one NO molecule on free-standing monolayer h-BN with a four-atom hole (one N and its three neighbours) whose 6 rim atoms are replaced by O, in its physisorption well on the way out / r2SCAN+rVV10 / N-O bond length in the molecule 1.158 Å / largest displacement of an atom of the sheet 0.04 Å / net spin moment 1 μB